DFT results

crystal  case  theory  remark  mean harmonic wavenumber weighted by IR intensity [cm⁻¹]
α-cristobalite SiO2(101) with 4.9 single silanols per nm²  band of the symmetric C-H stretch of CH3 bonded to C (3 modes per cell) at the reacting site after the step O-H* + Hf(OEt)4 → O-Hf(OEt)3* + EtOH, 1.6 nm² cell  rev-vdW-DF2  such values missed their lab check in r2SCAN+rVV10; the product may have lower forms  2934